Compound	Space group	Case	Functional	Remark	E_surf [J/m²]
tetragonal CaZrV₂O₈	I-4m2	(100) surface plane, t_film = 7.0 Å	LDA+U	doubtful: it includes the strain energy of another functional's geometry	0.67